Simulation summary

formula  system  functional  remark  ε_∞ along a  ion-clamped dielectric constant along b  high-frequency dielectric constant along c
rutile TiO₂ supercell (16 formula units) containing 1 oxygen vacancy and 1 Sr substituting for Ti  minimum-energy configuration among those examined, no residual stress, sp. gr. Cm, rutile parent-cell axes (a ≤ b)  PBEsol on r²SCAN+rVV10 geometries  this method missed its lab check; the rutile cell is partly reconstructed; the rutile cell can't hold a distortion that may lower it  6.47  6.47  7.71
Ruddlesden-Popper form of Ba₂ZrO₄  I4/mmm phase under -2% (001) epitaxial strain, Ruddlesden-Popper aristotype axes chosen so that a ≤ b  PBEsol  the same calculation in PBEsol on the r2SCAN+rVV10 structure missed its lab check; its symmetry isn't settled  4.56  4.56  4.63